DFT results

The (100) surface of LiCuO2 (C2/m) (10.0 Å film) was studied in HSEsol (remark: doubtful: the step to a band edge, which was taken from another method's bands, may not hold here), where its electron affinity χ equals 5.52 eV. Within DFT (r2SCAN), the (0001) facet of hexagonal Lu2O3 (11.4 Å thick) is found to have an electron affinity χ of 2.45 eV. When Lu2O3 (Ia-3) is measured, the electron affinity is 2 eV. The (100) facet of KLaTiO4 (P4/nmm) (5.7 Å thick) was studied in r2SCAN+rVV10, where its electron affinity χ equals 1.68 eV. Within DFT (PBEsol), the (11-20) surface of MgCdSe2 (R-3m) (3.9 Å film) is found to have an electron affinity χ of 4.07 eV. Within HSE06@PBE, the (100) facet of TlGaSeTe (P4/mbm) (12.7 Å thick) is found to have an electron affinity χ of 4.72 eV. The (100) facet of ordered Hf0.5Ti0.5O2 (Pmn21) (5.8 Å thick) was studied in DFT (PBEsol), where its electron affinity χ equals 3.43 eV. A 2D sheet of HfSe2 was studied in DFT (PBEsol), where its electron affinity χ equals 5.04 eV. Within DFT (PBEsol), the (100) facet of TlSe-type TlInS2 (I4/mcm) (3.9 Å thick) is found to have an electron affinity χ of 4.15 eV. Within hybrid DFT (HSE06), a 2D sheet of WSSe (Pm) (4 ML) (remark: doubtful) is found to have an electron affinity χ of 3.60 eV. The (100) surface of chalcostibite CuSbS2 (Pnma) (9.0 Å film) was studied in DFT (PBEsol), where its electron affinity χ equals 4.81 eV. In experiments on CuSbS2 (Pnma), the electron affinity is 3.43 eV (XPS). Within DFT (PBE), the (100) facet of BaCdSbF (P4/nmm) (4.6 Å thick) is found to have an electron affinity χ of 3.01 eV. Within LAK, the (11-20) surface of Al5P2As3 (R3m) (7.9 Å film) is found to have an electron affinity χ of 4.02 eV.